HSE06-D3(BJ)//r2SCAN+rVV10 gives the reaction PCl3(g) → PCl2* + Cl* (dissociative adsorption) at two bonded surface atoms (bare Si and bare Si) on otherwise H-covered Si(110) (1.25 nm² cell) (remark: not checked against measurements) an E_ads before reaction (negative = bound) of -0.84 eV and an energy change on going from the separated reactants to the product of -3.25 eV.